* Si3≡C• dangling bond near the SiO<sub>2</sub>/4H-SiC polar-face interfaces, model 4, 0.9 Å into the 4H-SiC from its (000-1) carbon-face interface with SiO<sub>2</sub> (interface 2): TASK (remark: one site in one model; shallow levels aren't counted) equilibrium charge state for E<sub>F</sub> = E<sub>VBM</sub> of 4H-SiC 0.00 e, equilibrium charge state at E<sub>F</sub> = E<sub>C</sub> in 4H-SiC -1 e